We ran HISS on MgRhF6 (space group R-3) and found that its volume is 12.9 Å³/atom.
When MgHg3SeTe3 (space group R3m) (at the lattice parameters of MgCd3SeTe3) is calculated with DFT-r2SCAN (remark: without LO-TO splitting), the highest zone-center phonon frequency is 243 cm-1.
We ran SOGGA on ZrCu2Zn (space group Fm-3m) and found that its theoretical band gap is 0.00 eV.
We ran rev-vdW-DF2 on Ca3GaN3 (space group P4/mmm) and found that its lowest optical phonon at the zone centre (negative if imaginary) is 99.92 cm⁻¹.
When LaCaSi4 (space group I-4m2) is calculated with DFT-r2SCAN, the theoretical band gap is 0.00 eV.
We ran PET-OMat-S (machine-learned potential) on AgAl2AsSe2 (space group I-4m2) and found that its shear modulus (Hill average) is 23.49 GPa, its Young's modulus (Hill average) is 61.72 GPa, its elastic constant C11 is 95.31 GPa, its elastic constant C12 is 24.32 GPa, its elastic constant C13 is 44.56 GPa and its elastic constant C33 is 79.80 GPa.
We ran r2SCAN+D3(BJ) on InS (space group F-43m) and found that its formation energy is -0.35 eV/atom. In the lab, InS (Pnnm) shows a formation enthalpy of -138.1 kJ/mol (298.15 K).
When ordered Mg0.2Hg0.8Te (space group R3m) (at the lattice parameters of CdHg4Te5) is calculated with DFT-HSE06, the theoretical smallest direct gap is 0.266 eV.
When CaZnBr2 (space group R-3m) is calculated with DFT (LDA), the hole mass (harmonic mean over directions) is 1.428 m_e.
We ran DFT-HSE06 on Zr3MnO (space group Pm-3m) (-2% uniaxial strain along [110]) and found that its theoretical band gap is 0.00 eV.
We ran optB88-vdW on CoGe2 (space group Fm-3m) (at the lattice parameters of CoSi2) and found that its density of states within about 0.2 eV of the Fermi level is 0.393 states/eV per atom, its mean Fermi velocity is 6.820 10⁵ m/s and its largest spin moment on one atom is 0.000 μB.
When BaAlGaSe4 (space group Ama2) ([001] axis strained by +3%, remaining dimensions unchanged) is calculated with DD-RSH-CAM, the theoretical band gap is 3.96 eV.